Formula & System & Functional & net spin within the atom's Voronoi cell [electrons] & Integrated s spin density inside the atomic PAW sphere [electrons] & d-orbital spin population in the atom's PAW sphere [electrons] \\
\hline
diamond cubic silicon & complex formed by Ga at a substitutional site and interstitial Fe, charge 0, spin 3/2, about C3v symmetry, nucleus: Si with 4 Si at 2.34 to 2.36 Å, 4.79 Å from the atom with the most spin, mean of 3 alike & HSE06 hybrid DFT & 0.001 & -0.001 & 0.001 \\